alpha′-V₂NaO₅ was studied in r2SCAN+U, where its formation enthalpy equals -2.42 eV per atom.
RuTiYO₆ (Pna2₁) was studied in DFT (r2SCAN), where its formation enthalpy equals -2.66 eV per atom.
Within DFT-PBEsol, InSn4 (P6/mmm) is found to have a formation enthalpy of 0.01 eV per atom.
Within r2SCAN+rVV10, LaCO₆N (P6̄m2) is found to have a formation enthalpy of -1.78 eV per atom.
ReTaSc₂C₄ (P6₃/mmc) was studied in DFT (r2SCAN), where its formation enthalpy equals -0.62 eV per atom.
Within r2SCAN+rVV10, Mo2SiTeSe5 (P2) is found to have a formation enthalpy of -0.56 eV per atom.
Li2TaO3 (Immm) was studied in r2SCAN+rVV10, where its formation enthalpy equals -2.61 eV per atom.
AgNb₃ (Pm3̄n) was studied in r2SCAN+rVV10, where its formation enthalpy equals 0.19 eV per atom.
AlGaGeSiAs₂ (P3m1) was studied in DFT (r2SCAN), where its formation enthalpy equals -0.33 eV per atom.
ZnCdHg (I4mm) was studied in r2SCAN+rVV10, where its formation enthalpy equals 0.07 eV per atom.
Within DFT (r2SCAN), ZnLi₅N₄ (P4/m) is found to have a formation enthalpy of -0.21 eV per atom.
Within r2SCAN+rVV10, AlLiSiS₄ (I4̄) is found to have a formation enthalpy of -1.15 eV per atom.
Within r2SCAN+rVV10, InSb₂P₃S₁₂ (I4̄) is found to have a formation enthalpy of -0.30 eV per atom.
Within r2SCAN+rVV10, Al₁₀Ga₅Sb₈As₇ (C2) is found to have a formation enthalpy of -0.36 eV per atom.
PbGe₂As₂ (R3̄m) was studied in optB86b-vdW, where its formation enthalpy equals 0.02 eV per atom.
In experiments on InS (Pnnm), the formation enthalpy is -138.1 kJ/mol (298.15 K). Within r2SCAN+rVV10, InS (R3m) is found to have a formation enthalpy of -0.69 eV per atom.
Ag2Mo3Te6 (P-31m) was studied in r2SCAN+rVV10, where its formation enthalpy equals -0.11 eV per atom.
Within DFT (r2SCAN), L21 TiMn₂Si is found to have a formation enthalpy of -0.41 eV per atom.
AlGe₂Si₂As (P3m1) was studied in DFT (r2SCAN), where its formation enthalpy equals -0.17 eV per atom.
La3Au3Sb4 (I-43d) was studied in DFT (r2SCAN), where its formation enthalpy equals -1.09 eV per atom.
In2Si2O7 (C2/m) was studied in hybrid DFT (HSE06), where its formation enthalpy equals -2.35 eV per atom.
Ti₂AgGdO₆ (Cmc2₁) was studied in DFT (r2SCAN), where its formation enthalpy equals -2.96 eV per atom.
Within r2SCAN+rVV10, BiY₂O₂ (Cmce) is found to have a formation enthalpy of -2.99 eV per atom.
Measurements on TeO2 (P41212) find a formation enthalpy of -77.3 kcal/mol (298 K). Within HSE06+D3, alpha-TeO2 (P41212) is found to have a formation enthalpy of -1.00 eV per atom.